Computed values

formula & space group & method & energy separation ΔE to the next valence band [eV] \\
\hline
orthorhombic Hg3BrF & Imm2 & r2SCAN+rVV10 & 1.21 \\
cubic TaRbI6 & F-43m & r2SCAN+rVV10 & 0.00 \\
C12H9NO4S2 & P-1 & r2SCAN+rVV10 & 0.04 \\
MgZnSe2 & Cm & r2SCAN+rVV10 & 0.00 \\
monoclinic In2O7Te2 & C2/c & r2SCAN meta-GGA & 0.08 \\
monoclinic PrLiO2 & P2_1/c & r2SCAN meta-GGA & 0.13 \\
orthorhombic InBiSr2S5 & Cmc2_1 & r2SCAN+rVV10 & 0.31 \\
tetragonal HgNa2O2 & I4/mmm & r2SCAN meta-GGA & 0.00 \\